Zn3BeTe4 [No. 121], substitutional Al impurity at the Be site, at the chemical potential limit most favorable to the defect by r2SCAN+rVV10 with HSE06 band edges → formation energy (E_F = E_g/2) 0.55 eV
alpha-quartz silicon(IV) oxide, vacancy-Li pair (Vac_{Si}–Li_{i}) by PBE0 (remark: the host may rearrange around v_Si–Li_i(-1); the host may rearrange around v_Si(-2)) → association energy (Vac_{Si}′′ + Li_{i}^{•} -> (Vac_{Si}-Li_{i})′, positive means attraction) 3.95 eV
Ga2TeSe4 [No. 87], substitutional Br impurity at the Se site by r2SCAN+rVV10 with HSE06 band edges → donor level (+/0) above E_v 1.47 eV, donor level (+/0) below E_c 0.73 eV, acceptor level (0/-) above E_v 1.50 eV, acceptor level (0/-) below E_c 0.70 eV
zinc orthosilicate-III [No. 62] by r2SCAN meta-GGA → enthalpy of formation -2.25 eV per atom [lab value: Zn2SiO4 (R-3): formation enthalpy = -1636.7 kJ/mol (298 K)]
Ba5Se4S [No. 71] by r2SCAN+rVV10 with HSE06 band edges → p-type doping limit above the VBM -0.28 eV, n-type Fermi-level limit below the conduction band edge -1.53 eV
AgMgNiF6 [No. 15], (0 0 1) face, half a layer of Ag termination above 3 F by r2SCAN+U → surface energy γ 0.67 J/m²
AgHg2GaS4 [No. 121], substitutional Mg impurity at the Ga site, at the chemical potential limit most favorable to the defect by r2SCAN with HSE06 band edges → formation energy (E_F = E_g/2) 0.68 eV
MnB4 [Pnnm], (101) surface, ending in B over B and Mn by r2SCAN meta-GGA → surface energy γ 2.06 J/m²